Simulation summary

* Bi on Cu sites at the Σ9 (221)[1-10] STGB in fcc Cu, 0.39 nm² of boundary per Bi atom, tensile test along the boundary normal at T = 0 K, in-plane lattice constants held fixed, 80-site bicrystal, shortest in-plane dimension 5.1 Å, boundary separation 12 Å: r²SCAN (remark: not checked against measurements; less sure, as a step didn't converge; the boundary with Bi gave way in part first, so it may depend much on the loading steps) segregation-induced change in ideal GB tensile strength relative to the clean GB -34.6 %